Calculations on the neutral point defect v_{Ga} (site 4 of 4) in Ga6SbBi5 (space group Pmm2) (24-atom cell, from the pure elements) with PBEsol yield an E_form of 1.04 eV. Calculations on NiSO (space group R3m) with rev-vdW-DF2 yield a formation energy of -0.49 eV per atom. Calculations on Cd5S3Se2(11-20) surface (space group R3m) (6.3 Å film) with PBE yield a theoretical Eg (direct) of 1.730 eV. With TPSS, we obtain for YSc2AlN4 (space group Cmmm) (remark: doubtful: it includes the strain energy of another functional's geometry) a formation energy of -1.67 eV per atom. With PBE, we obtain for a thin (110)-oriented layer of Ni3Pd (about 8 Å thick ({111} on the underlying cubic axes), with In for the outermost Pd) an electron work function of 4.45 eV. With HSE06@PBE, we obtain for a two-dimensional structure of In4Al2Te3Se3 (remark: doubtful) an E_vac − E_CBM of 3.68 eV. With r2SCAN, we obtain for the neutral point defect v_{Hg} (site 2 of 2) in Hg3CdSe4 (space group P-42m) (under -0.5% of biaxial strain in the (001) plane, 32-atom cell, from the pure elements) (remark: doubtful: it includes the strain energy of another functional's geometry) an E_form of 1.95 eV. With PET-OMat-S (machine-learned potential), we obtain for TlAgSe2(11-20) surface (space group R3m) (4.3 Å film) a surface energy of 0.14 J m-2.